DFT results

Compound, Symmetry, Case, Functional, Remark, Isotropic hyperfine interaction with the ²⁹Si nucleus [MHz], Axial spin-dipolar term b of the ²⁹Si A-tensor (A∥ = a_iso + 2b) [MHz]
diamond cubic Si, Fd-3m, "B on Si's site next to In on Si's site, charge -1, spin 1/2, about C3v symmetry, nucleus: Si with 4 Si at 2.35 to 2.36 Å, 6.25 Å from the atom with the most spin, mean of 3 alike", HSE06 hybrid DFT, the isotropic part lacks core polarization, -5.52, -2.85